Within r2SCAN shifted to the HSE06 gap, SrAs₂O₆ (P3̄1m) is found to have a RI (long-wavelength limit) of 1.79, an ion-clamped dielectric constant of 3.21, a real refractive index (589 nm) of 1.81, a birefringence Δn at long wavelengths of 0.039, a Δn(589 nm) of 0.042 and an Abbe number Vd of 56.

Fe2PtAu (Pmmm) was studied in DFT (r2SCAN), where its bulk modulus equals 179 GPa.

Within DFT (r2SCAN), CuIn₅S₈ (P4̄2m) is found to have a main component Vzz of the EFG tensor at Cu of -1.32 ×10²¹ V/m², an asymmetry parameter η of the Cu EFG tensor of 0.00, a magnitude of CQ(Cu) of 7.04 MHz and a highest Cu NQR frequency of 3.52 MHz.

Within DFT (r2SCAN), AgZnGaAl₂ (P2₁/m) is found to have a main component Vzz of the EFG tensor at Ga of -3.27 ×10²¹ V/m², an asymmetry parameter η of the Ga EFG tensor of 0.74, a magnitude of CQ(Ga) of 13.5 MHz and a highest Ga NQR frequency of 7.35 MHz.